Computed values

At the DFT (r2SCAN) level, B on Ga's site next to a vacancy of Ga in wurtzite GaN in P63mc (charge -2, C1 symmetry, atom: the defect's B, with 4 N as neighbours) (remark: the defect has a further local mode, which wasn't calculated) shows a highest local vibrational mode (LVM) frequency with only this atom allowed to move of 687 1/cm, a middle principal Einstein frequency of the atom with the rest of the lattice held fixed of 629 1/cm and a ν̃_E (softest axis, all other atoms fixed) of 583 1/cm.